DFT results

## In2Hf2O7 (C2/m)
PBEsol results
static dielectric constant: 11.5